Computed values

1. Sb4TeSe3Cl4 [P3m1], -1.6% biaxial strain in the (0001) plane: DD-RSH-CAM theoretical band gap 1.9 eV